Crystal; System; Theory; Remark; Result
the aqueous cleavage of the Y-O bond of Y(OH)2(H2O)-OSi(OH)3 (a cluster model of a silicate of Y) by H2O2 (keeping its O-O bond); 3 further explicit waters, etchant at 1 mol/L, a path on which the metal first binds the new group; r²SCAN-D4/SMD//B3LYP-D4; "this method missed its lab check; includes the metal's uptake of water; the metal may hold too few waters; forms with a further bridge, which can be much lower, were left out"; "ΔG‡(TS1) vs. separated reactants (Y–O formation + H transfer, 25 °C) -44.7 kJ/mol; ΔG(INT) relative to isolated reactants (bond unbroken, new metal-bound group other than H₂O, T = 25 °C) -68.4 kJ/mol; ΔG‡(TS2) with respect to the separated reactants for Y–O bond scission at 25 °C -38.0 kJ/mol"
H3O⁺-promoted hydrolysis of the Ge–O bond of the SiGe oxide model cluster Ge(OH)3-OSiH3 in water; 1 further explicit water, etchant at 1 mol/L, associative path; DLPNO-CCSD(T)/CBS//B3LYP-D4 plus ωB97M-V/SMD solvation; "this method missed its lab check; in ωB97M-V/SMD it lies below a neighboring minimum, so is no barrier from that side; with so few waters the separated reactants lie too high, so the etchant seems too reactive"; "ΔG‡(TS1) vs. separated reactants (Ge–O formation + H transfer, 25 °C) 54.0 kJ/mol; ΔG of TS2 vs. separated reactants (H transfer, 25 °C) 55.8 kJ/mol"
Ge-Si bond oxidation in an aqueous medium with H2O2 as the oxidizing agent (SiGe represented by a Ge(OH)F2-SiH3 cluster); 3 further explicit waters, etchant at 1 mol/L, multistep oxidation; r²SCAN-D4/SMD//B3LYP-D4; "this method missed its lab check; no saddle was found, so a constrained structure stands in for it"; Gibbs energy of the first transition state relative to the separated reactants (Si-O forms, Ge-Si breaks and H transfer, 25 °C) 34.4 kJ/mol
F⁻-induced Si–Si bond scission in the silicon model cluster SiF3–SiH2F in water; 3 further explicit waters, etchant at 1 mol/L, associative path; ωB97M-V/SMD//B3LYP-D4; "this method missed its lab check; no saddle was found, so a constrained structure stands in for it"; "activation free energy from the separated reactants to the first transition state (Si–F bond formation) at 25 °C 28.5 kJ/mol; relative free energy of TS3 with respect to the isolated reactants (Si-Si bond scission, at 25 °C) 37.8 kJ/mol"
hydrolysis of the Si–O bond in the SiO2 cluster model SiF3-OSiH3 by H2O in aqueous solution; 2 further explicit waters, in pure water, associative path; r²SCAN-D4/SMD//B3LYP-D4; "this method missed its lab check; no saddle was found, so a constrained structure stands in for it"; activation free energy from the separated reactants to the first transition state (Si–O bond formation) at 25 °C 19.9 kJ/mol
Si–N bond scission in aqueous Si(NH2)3-NHSi(CH3)3, a molecular model of SiCN, by H2O with the aid of H3PO4; 3 further explicit waters, etchant at 1 mol/L, associative path; PBE0-D3(BJ)/SMD//B3LYP-D4; this method missed its lab check; "activation free energy from the separated reactants to the first transition state (Si–O bond formation) at 25 °C -3.7 kJ/mol; free energy of the second transition state (2 hydrogen transfers) with respect to the isolated reactants at 25 °C -18.2 kJ/mol; Gibbs free energy of the second intermediate (adduct) relative to the separated reactants at 25 °C -61.9 kJ/mol"
Ge-Si bond oxidation in an aqueous medium with H2O2 as the oxidizing agent (SiGe represented by a GeH2F-SiH3 cluster); 3 further explicit waters, etchant at 1 mol/L, multistep oxidation; PBE0-D3(BJ)/SMD//B3LYP-D4; "this method missed its lab check; in ωB97M-V/SMD it lies below a neighboring minimum, so is no barrier from that side"; ΔG‡(TS1) vs. separated reactants (Si–O formation + H transfer, 25 °C) 62.7 kJ/mol
aqueous wet-etch step in which water, with help from H3PO4, breaks the Si-O bond of the low-k OSG model Si(CH3)(OH)2-OH; 3 further explicit waters, etchant at 1 mol/L, associative path; LC-ωPBE-D3(BJ)/SMD//B3LYP-D4; "this method missed its lab check; in ωB97M-V/SMD it lies below a neighboring minimum, so is no barrier from that side"; relative Gibbs free energy of TS1 (Si-O bond forming and 2 H transfers, 25 °C, separated reactants set to zero) 76.0 kJ/mol